crystal, space group, case, method, remark, Voronoi spin population of the atom [electrons]
silicon, -, "vacancy–Se defect pair (V_Si–Se_Si), charge 0, spin 1, about C3v symmetry, nucleus: Si with 3 Si at 2.35 to 2.37 Å, with the most spin, mean of 3 alike", r2SCAN on HSE06 geometries, the ground state is unsure, 0.372
4H-silicon carbide, -, "Ti interstitial (Ti_i), 4H polytype, charge +3, spin 1/2, about Cs symmetry, nucleus: Ti with 6 C at 1.96 to 2.42 Å and 6 Si at 2.23 to 2.54 Å, part of the defect and with the most spin", DD-PBE0 on HSE06 geometries, -, 0.606
monoclinic HfO2, P21/c, "interstitial Ta, charge 0, spin 1/2, about C1 symmetry, nucleus: Hf with 7 O at 2.07 to 2.30 Å and 1 Ta at 2.60 Å, 2.6 Å from the atom with the most spin", DD-PBE0 on HSE06 geometries, -, 0.084